| Formula | Case | Method | Remark | Log10 of the uptake rate on oxidised TiN over that on SiO2 (250 °C) | Log10 of the uptake rate on oxidised TiN over that on SiO2 (400 °C) | Log10 of the uptake rate on oxidised TiN over that on SiO2 (550 °C) |
|---|---|---|---|---|---|---|
| TiN(111) with a full O layer on the sites of the next N layer and one third of the O terminated by H, versus amorphous SiO2 (4.1 OH/nm²) | initial uptake of MoCl5 after the inhibitor butylphosphonic acid (100 Pa; a layer with a one-molecule gap in each cell wherever it stays), precursor gas at 10 Pa | transition-state theory on r2SCAN+rVV10 (no better than guessing on published processes) | this method missed its lab check on sticking probabilities; first steps on ideal surfaces, not a film's selectivity; one patch of a glass that a learned potential made; the slab has a lower form; this approach missed its lab check on selectivity; uptake on oxidised TiN is rough | 0.9 | 1.0 | 1.0 |